Computed values

r²SCAN run on tetragonal ZrTaFe2 in P4/mmm finished: mean Bader charge (Zr) = 1.23 e, mean Bader charge (Ta) = 0.79 e, mean Bader charge (Fe) = -1.01 e